1. SrHfBi₄Sb₂ (space group P-4m2): GGA-PBEsol (remark: doubtful: the cell and its end members may not have kept one structure) E_mix (ref. SrHfBi₆ and SrHfSb₆, both P4/mmm) -5.506 meV/atom
2. SrHfBiSb₅ (space group P4/mmm): LDA (remark: doubtful: the cell and its end members may not have kept one structure) E_mix (ref. SrHfBi₆ and SrHfSb₆, both P4/mmm) -1.665 meV/atom
3. SrHfBi2Sb4 (space group P4/mmm): PET-OMat-S (machine-learned potential) (remark: doubtful: the cell and its end members may not have kept one structure) E_mix (ref. SrHfBi₆ and SrHfSb₆, both P4/mmm) -19.53 meV/atom